Computed values

We ran WC on MnNiGe (space group P63/mmc) (↑↑ spin arrangement) and found that its magnetic moment per atom is 0.96 μ_B/atom. We ran r2SCAN-L on Cr6AlSi (space group P4/mmm) (remark: doubtful) and found that its magnetic moment per atom is 0.62 μ_B/atom. When HfAuMn (space group I4mm) is calculated with DFT (PBEsol) (remark: not the ground state), the magnetic moment per atom is 0.00 μ_B/atom. When NiMnO2F2 (space group Cmmm) is calculated with DFT (r2SCAN) (remark: not the ground state), the magnetic moment per atom is 0.83 μ_B/atom. When LiAgVF6 (space group P312) (same cell size and shape as NaLiVF6) is calculated with hybrid DFT (HSE06), the magnetic moment per atom is 0.11 μ_B/atom. We ran PBEsol+SOC on UNi2Si2 (space group P4/nmm) and found that its magnetic moment per atom is 0.23 μ_B/atom. When ReNbS4 (space group R3m) (same cell size and shape as ReVS4) is calculated with r2SCAN+D3(BJ), the magnetic moment per atom is 0.04 μ_B/atom. When Ba2CuF6 (space group I4/mmm) is calculated with TPSS, the magnetic moment per atom is 0.11 μ_B/atom.